revTPSS predicts that InGa6Sb7 (space group R3) (remark: doubtful: it includes the strain energy of another functional's geometry) has an E_form of -0.1 eV atom⁻¹. PET-OMat-S (machine-learned potential) predicts that U2Ta (space group P6/mmm) has an E_form of 0.1 eV atom⁻¹. r2SCAN predicts that Ge3O4 (space group Pbam) has an E_form of -1.4 eV atom⁻¹. r2SCAN gives Cu5Si (space group C2/m) an E_form of 0.0 eV atom⁻¹. HSE06 gives Ti2HfMoC4 (space group C2/m) an E_form of -0.8 eV atom⁻¹. PBEsol gives TaTiNb5Pd (space group Immm) an E_form of -0.1 eV atom⁻¹. SCAN predicts that Rh2AgGe (space group Pm-3m) (remark: doubtful: it includes the strain energy of another functional's geometry) has an E_form of -0.2 eV atom⁻¹. r2SCAN predicts that CaYB2Se6 (space group R-3) has an E_form of -0.9 eV atom⁻¹. SCAN+rVV10 gives InGaO3 (space group C2/c) (remark: doubtful: it includes the strain energy of another functional's geometry) an E_form of -2.0 eV atom⁻¹. LDA gives V3Sb2 (space group R-3m) (remark: doubtful: it includes the strain energy of another functional's geometry) an E_form of -0.2 eV atom⁻¹. PBEsol gives W4Ru2CoCu (space group Amm2) an E_form of 0.1 eV atom⁻¹. PBEsol gives SnGe4Se3Te2 (space group I4mm) an E_form of -0.2 eV atom⁻¹. optB88-vdW predicts that In3GaNSb3 (space group Pm) (remark: doubtful: it includes the strain energy of another functional's geometry) has an E_form of 0.0 eV atom⁻¹. r2SCAN predicts that MnFeRhGe (space group F-43m) has an E_form of -0.2 eV atom⁻¹. PBEsol predicts that SnGe2SiSe8 (space group P-4) has an E_form of -0.3 eV atom⁻¹. PBEsol predicts that Mg2Zn3S2Te3 (space group R3m) has an E_form of -0.7 eV atom⁻¹. PET-OMat-S (machine-learned potential) predicts that Fe4CoPdAu2 (space group I4/mmm) has an E_form of 0.1 eV atom⁻¹. HSE06 gives MgLi2SiSe4 (space group I-42m) an E_form of -1.1 eV atom⁻¹. r2SCAN predicts that Sc2AuTl (space group P4/mmm) has an E_form of -0.6 eV atom⁻¹. r2SCAN+rVV10 gives LaYMn4Si4 (space group Cmmm) an E_form of -0.6 eV atom⁻¹. MACE-MPA-0 (machine-learned potential) predicts that Cu2CdSiS3Se (space group Cm) has an E_form of -0.5 eV atom⁻¹. PBEsol gives Mg2SbAs3 (space group Cmc21) an E_form of -0.2 eV atom⁻¹. SG4 gives Cs3Na3As2 (space group P3m1) an E_form of -0.3 eV atom⁻¹. MACE-MPA-0 (machine-learned potential) predicts that Ir4HgIn3 (space group P4/mmm) (remark: doubtful: it relaxed to a cell whose proportions differ from the given one's by over 8%) has an E_form of 0.1 eV atom⁻¹. mBEEF predicts that PtAuIn3 (space group P2/m) (remark: doubtful: it includes the strain energy of another functional's geometry) has an E_form of -0.4 eV atom⁻¹. vdW-DF2 predicts that YSc4Pt5 (space group P4/mmm) (remark: doubtful: it includes the strain energy of another functional's geometry) has an E_form of -1.3 eV atom⁻¹. r2SCAN+rVV10 gives Ge4Se3Te (space group R3m) (remark: doubtful: it includes the strain energy of another functional's geometry) an E_form of 0.0 eV atom⁻¹. r2SCAN predicts that Sc3RuIr2Ga3 (space group P-62m) has an E_form of -0.9 eV atom⁻¹. RPA@r2SCAN gives GaAlBAs3 (space group Cm) an E_form of -0.3 eV atom⁻¹. HSE06 gives AgAu3Pb (space group C2/c) an E_form of 0.0 eV atom⁻¹. vdW-DF predicts that Cu7Al (space group I4/mmm) (remark: doubtful: it includes the strain energy of another functional's geometry) has an E_form of 0.0 eV atom⁻¹. SOGGA11 gives Pb10SSeTe8 (space group C2/m) (remark: doubtful: it includes the strain energy of another functional's geometry) an E_form of -0.5 eV atom⁻¹.